Bi3Se4Br (C2/m, no. 12) was studied in PBEsol, where its directionally averaged hole effective mass (harmonic mean) equals 2.175 m₀.
Pb2ZrTiO6 (Pmm2) (started as Pmm2) was studied in PBE (remark: doubtful), where its directionally averaged hole effective mass (harmonic mean) equals 0.576 m₀.
Within SCC-DFTB (tight binding), C (Ia-3, no. 206) (-2.4% biaxial strain in the (110) plane) is found to have a directionally averaged hole effective mass (harmonic mean) of 0.631 m₀. Experimentally, C (diamond, Fd-3m) has a hole mass of 1.1 m_e (single crystal, effective mass from Hall data, natural p-type, Hall measurements).
ScAl5N6 (C2/m, no. 12) (+1% uniaxial strain along [010]) was studied in mBJ, where its directionally averaged hole effective mass (harmonic mean) equals 0.644 m₀.
Within GLLB-SC, TiSn3O8 (Immm, no. 71) is found to have a directionally averaged hole effective mass (harmonic mean) of 2.046 m₀.
GaAlN2 (P3m1) (-1% uniaxial strain along [0001]) was studied in MS2, where its directionally averaged hole effective mass (harmonic mean) equals 0.645 m₀, its strain energy equals 1.208 meV atom⁻¹ and its uniaxial tensile stress (negative in compression) equals -3.322 GPa.
Within mBJ, Mg2TiSiO6 (Cm, no. 8) (on the lattice of Mg2SiGeO6) (remark: doubtful) is found to have a directionally averaged hole effective mass (harmonic mean) of 4.746 m₀.
Within GLLB-SC, Ga5AlP6 (Cm, no. 8) (-1% biaxial strain in the (001) plane) is found to have a directionally averaged hole effective mass (harmonic mean) of 0.270 m₀.
ScAgSn2O6 (I-42m, no. 121) was studied in PBEsol (remark: doubtful), where its directionally averaged hole effective mass (harmonic mean) equals 1.652 m₀.
Within r2SCAN, GeHfO4 (P-3m1, no. 164) (P3m1 order with 38% unlike pairs) is found to have a directionally averaged hole effective mass (harmonic mean) of 1.562 m₀ and a ΔE relative to the P-6m2 configuration of 66.84 meV atom⁻¹.
Li2PbTiO4 (I-4m2) (at 6 GPa) was studied in GLLB-SC, where its directionally averaged hole effective mass (harmonic mean) equals 0.792 m₀.
Within r2SCAN+D3(BJ)-ATM, LuNbO4 (P-4m2, no. 115) is found to have a directionally averaged hole effective mass (harmonic mean) of 1.522 m₀.
Within PBEsol, Hf3TiO8 (C222) (remark: doubtful) is found to have a directionally averaged hole effective mass (harmonic mean) of 2.818 m₀.
Within PBE, Cs2SrPbCl6 (P4/mmm, no. 123) is found to have a directionally averaged hole effective mass (harmonic mean) of 0.332 m₀.
β-Si3N4 was studied in PBE, where its directionally averaged hole effective mass (harmonic mean) equals 1.035 m₀.
ZnSn2GeO4 (Cm, no. 8) (at 2 GPa) was studied in SCAN, where its directionally averaged hole effective mass (harmonic mean) equals 2.112 m₀.
Na4SnS4 (P-421c, no. 114) (+2% uniaxial strain along [110]) was studied in r2SCAN, where its directionally averaged hole effective mass (harmonic mean) equals 1.148 m₀.
Within rVV10, ScGe2SbSe5 (P3m1, no. 156) is found to have a directionally averaged hole effective mass (harmonic mean) of 0.750 m₀.
Ge3Sn3N8 (R3) was studied in PBEsol (remark: doubtful), where its directionally averaged hole effective mass (harmonic mean) equals 1.699 m₀.
Within PBE, In2GaAlP4 (P-4m2, no. 115) is found to have a directionally averaged hole effective mass (harmonic mean) of 0.199 m₀, a Hill shear modulus of 38.66 GPa, a Hill-averaged Young's modulus of 97.70 GPa, a C11 of 128.2 GPa and a C12 of 27.09 GPa.
Within r2SCAN, Ga2NBr (P-6m2, no. 187) is found to have a directionally averaged hole effective mass (harmonic mean) of 1.302 m₀.
Within PBE, ScY2AlN4 (P-42m, no. 111) is found to have a directionally averaged hole effective mass (harmonic mean) of 1.251 m₀, a Hill shear modulus of 37.25 GPa, a Hill-averaged Young's modulus of 102.0 GPa, a C11 of 171.6 GPa and a C12 of 108.8 GPa.
AlB3N4 (Imm2, no. 44) (at 6 GPa) was studied in r2SCAN+D3(BJ)-ATM (remark: doubtful), where its directionally averaged hole effective mass (harmonic mean) equals 1.133 m₀.
Within optB88-vdW, Sr2HfZrO6 (Pmm2, no. 25) (at 3 GPa) (remark: doubtful: this method may have relaxed the cell to another structure than the given one) is found to have a directionally averaged hole effective mass (harmonic mean) of 1.239 m₀.
Within PBE+D3(BJ), Sb4S3Se3 (Pmc21) (+2.4% uniaxial strain along [001]) is found to have a directionally averaged hole effective mass (harmonic mean) of 0.614 m₀, a strain energy of 1.421 meV atom⁻¹ and a uniaxial tensile stress (negative in compression) of 0.768 GPa.
Within r2SCAN+rVV10, TaVMoO8 (P1) (P1 order with 100% unlike pairs) is found to have a directionally averaged hole effective mass (harmonic mean) of 2.008 m₀.
Within optB88-vdW+U, SnZnO2 (P4mm) (remark: doubtful) is found to have a directionally averaged hole effective mass (harmonic mean) of 2.015 m₀.
InGa4AlAs6 (P3m1, no. 156) (-1% uniaxial strain along [0001]) was studied in PBEsol (remark: doubtful: the gap is so narrow that the bands may be inverted), where its directionally averaged hole effective mass (harmonic mean) equals 0.091 m₀.
Ba4Ti2PtO10 (Cmce) (+2% uniaxial strain along [010]) was studied in PBE (remark: doubtful), where its directionally averaged hole effective mass (harmonic mean) equals 2.513 m₀.
Li2TaNbO6 (R-3, no. 148) (+2% uniaxial strain along [1-100]) was studied in PBEsol (remark: doubtful), where its directionally averaged hole effective mass (harmonic mean) equals 1.855 m₀.
GaAlSb2 (R3m, no. 160) was studied in PBE (remark: doubtful), where its directionally averaged hole effective mass (harmonic mean) equals 0.089 m₀.
Within PBE, SnCSi2O8 (C2) (at 2 GPa) (remark: doubtful) is found to have a directionally averaged hole effective mass (harmonic mean) of 3.369 m₀.